Simulation summary

At the r²SCAN+SOC level, Al2CoY (Cmcm) (under uniaxial strain of +1.5% in the [100] direction, other dimensions fixed) shows a mean density of states in a window of roughly ±0.2 eV centred on EF of 0.724 states/eV per atom, a strain energy per atom of 2.217 meV/atom and a uniaxial stress (tension positive) of 2.587 GPa.
According to DFT (r2SCAN), GaTa3C (Cmcm) has a mean density of states in a window of roughly ±0.2 eV centred on EF of 0.357 states/eV per atom.